DFT results

r2SCAN run on Sn2Pt2Ba (P2_1/m) finished: elastic constant C12 = 55.1 GPa, elastic constant C22 = 145 GPa
r2SCAN run on Ir6SrSiAs3 (P-6m2) finished: elastic constant C44 = 20.7 GPa
r2SCAN run on NiNbB3 (Cmcm) finished: elastic constant C55 = 140 GPa, elastic constant C66 = 93.2 GPa
r2SCAN run on Cu2NiY2 (C2/m) finished: elastic constant C46 = -0.1 GPa
r²SCAN+rVV10 run on BaAgN (C2/m) finished: elastic constant C44 = 19.2 GPa, elastic constant C55 = 20.6 GPa, elastic constant C66 = 15.6 GPa, elastic constant C15 = 7.5 GPa, elastic constant C25 = 3.5 GPa, elastic constant C35 = 1.2 GPa
r2SCAN run on AuZr4C2Sb (P-6m2) finished: elastic constant C44 = 41.9 GPa
r2SCAN run on PdCrLa2As2O2 (P-4m2) finished: elastic constant C66 = 26.0 GPa
r²SCAN+rVV10 run on As4Te3 (R-3m) finished: elastic constant C44 = 23.7 GPa, elastic constant C14 = -12.9 GPa
r²SCAN+U run on FeAgO4 (P-1) finished: elastic constant C11 = 103 GPa, elastic constant C12 = 65.9 GPa, elastic constant C13 = 70.2 GPa, elastic constant C22 = 186 GPa, elastic constant C23 = 73.8 GPa, elastic constant C33 = 141 GPa
r2SCAN run on BaAuZnGe2 (I-4m2) finished: elastic constant C12 = 34.2 GPa, elastic constant C44 = 15.2 GPa
r2SCAN run on Co2LaGe (P6_3/mmc) finished: elastic constant C44 = 17.7 GPa
r2SCAN run on Zn4Zr9O3 (P6_3/mmc) finished: elastic constant C12 = 83.3 GPa
r2SCAN run on cubic Laves phase Ru2Gd finished: elastic constant C44 = 27.7 GPa
r²SCAN+rVV10 run on CoSn3Te (P21) finished: elastic constant C46 = -2.5 GPa
r²SCAN+U run on VTbO3 (P2_1/c) finished: elastic constant C44 = 98.6 GPa, elastic constant C55 = 115 GPa, elastic constant C66 = 85.3 GPa, elastic constant C15 = 12.7 GPa, elastic constant C25 = -6.5 GPa, elastic constant C35 = 1.6 GPa
r²SCAN+rVV10 run on BaPtCuBi2 (P21/m) finished: elastic constant C46 = 9.6 GPa
r2SCAN run on Ti4FeRh (P4/mmm) finished: elastic constant C12 = 56.9 GPa
r2SCAN run on AgSc2S (Cmcm) finished: elastic constant C66 = 19.8 GPa
r2SCAN run on YB3O6 (Ibam) finished: elastic constant C55 = 34.6 GPa
r2SCAN run on RuMoV14 (P4/mmm) finished: elastic constant C44 = 35.2 GPa, elastic constant C66 = 36.1 GPa
r²SCAN+rVV10 run on In5MgTe8 (C2) finished: elastic constant C13 = 12.6 GPa
r2SCAN run on V2MoMn3 (P4/mmm) finished: elastic constant C11 = 146 GPa
r2SCAN run on ZnFe7 (I4/mmm) finished: elastic constant C12 = 66.8 GPa, elastic constant C66 = 21.7 GPa
r²SCAN+U run on LaVO3 (P21/c) finished: elastic constant C44 = 97.4 GPa, elastic constant C55 = 90.6 GPa, elastic constant C66 = 85.6 GPa, elastic constant C15 = 6.6 GPa, elastic constant C25 = -5.2 GPa, elastic constant C35 = 2.7 GPa
r2SCAN run on Ag4ZnPd3O8 (C2/m) finished: elastic constant C22 = 183 GPa
r2SCAN run on Al4Cr (I4/m) finished: elastic constant C16 = 4.6 GPa
r2SCAN run on YHfSn (P4/nmm) finished: elastic constant C11 = 123 GPa, elastic constant C12 = 80.0 GPa, elastic constant C13 = 42.9 GPa, elastic constant C33 = 162 GPa, elastic constant C44 = 42.3 GPa, elastic constant C66 = 61.7 GPa
r2SCAN run on AlFe4Zr (F-43m) finished: elastic constant C12 = 82.1 GPa
r2SCAN run on AgPt4Pd (P4/mmm) finished: elastic constant C66 = 29.8 GPa